DFT results

According to r2SCAN+rVV10, the reaction O-H* + EtI → O-C2H5* + HI (EtI = iodoethane) on amorphous SiO2 surface with an OH density of 4.1 nm⁻² (1.45 nm² cell) (remark: one patch of a glass that a learned potential made; the slab has a lower form) has a q_B(reacting O, TS) from Bader charge analysis of -1.42 e, a q_B(reacting H, TS) from Bader charge analysis of 0.60 e, a q_B(reacting C, TS) from Bader charge analysis of 0.06 e and a q_B(reacting I, TS) from Bader charge analysis of -0.56 e.